rSCAN predicts that Ta2InLuO8 in P2 (+3% biaxial (001) strain at constant perpendicular cell length) has a calculated Eg of 3.9 eV.

HSE06@PBE predicts that Ge3N4 in I-43d (+1.2% uniaxial strain along [110]) has a calculated Eg of 3.2 eV.

SCAN predicts that Ge2C in P3m1 (at p = 6 GPa) has a calculated Eg of 0.0 eV.

HSE06@PBE predicts that AlBN2 in Pm (+1.2% isotropic strain within the (001) plane) has a calculated Eg of 2.8 eV.

GGA-PBEsol predicts that GeSi2N4 in I-42d has a calculated Eg of 3.1 eV.

GW (G0W0 from LDA) gives HfZrO4 (HZO) in P-4m2 (+1.5% biaxial (001) strain at constant perpendicular cell length) a calculated Eg of 5.8 eV.

GW (G0W0 from PBE) predicts that Al3P2As in I-4m2 (constrained to the Ga3P2As lattice) has a calculated Eg of 2.1 eV.

r2SCAN+rVV10 predicts that Ti2Ru4PtAl3 in R3m (+3% uniaxial strain along [0001], other dimensions held) has a calculated Eg of 0.0 eV.

GGA-PBE gives LuYO3 in R32 (+2% biaxial (11-20) strain at constant perpendicular cell length) a calculated Eg of 4.2 eV.

optB88-vdW gives Ni3Hf2Si4 in Cmce (+2% isotropic strain within the (001) plane) a calculated Eg of 0.0 eV.

GW (G0W0 from PBEsol) gives Zn4S3Se in P3m1 a calculated Eg of 2.6 eV.

GGA-PBE predicts that BiGd2O2 in I4/mmm has a calculated Eg of 0.0 eV.

PBE0@PBE predicts that SrPbZr2O6 in P4/mmm has a calculated Eg of 5.3 eV.

HSE06@PBE predicts that CuPt-ordered GaInP2 in R3m (at p = 0.5 GPa) has a calculated Eg of 1.5 eV. When Ga0.5In0.5P (CuPt-ordered, R3m) at ambient pressure is measured, the band gap is 1.85 eV (298 K, ordered alloy, smallest gap observed).

GGA-PBEsol gives AlGa3P4 in P3m1 (+1% strain applied along the [0001] axis) a calculated Eg of 1.3 eV.

PW91 predicts that CSiO4 in F-43m has a calculated Eg of 5.9 eV.

HSE06 hybrid DFT predicts that Ti2WHfO8 in Cmmm has a calculated Eg of 0.0 eV.

HSE06@PBE predicts that Al3InN4 in P3m1 (-1% isotropic strain within the (0001) plane) has a calculated Eg of 2.5 eV.

GGA-PBE gives a nanosheet of TaAlSe2Te2 (-1.5% uniaxial strain along the shortest lattice vector) a calculated Eg of 0.0 eV.

GGA-PBEsol gives ZnMg2O3 in P6_3mc a calculated Eg of 2.0 eV.

GGA-PBE predicts that GaAuGeSe4 in I-4 (applied [001]–[100] shear of +2.25%) has a calculated Eg of 0.5 eV.

GGA-PBEsol gives Zr2TiHfO8 in P-42m (-2% strain applied along the [001] axis) a calculated Eg of 3.3 eV.

GGA-PBE gives LiSc in P4/nmm (P4/nmm order with 17% unlike pairs) a calculated Eg of 0.0 eV.

GGA-PBEsol gives GeSi4C5 in Cm (+3% strain applied along the [010] axis) a calculated Eg of 1.1 eV.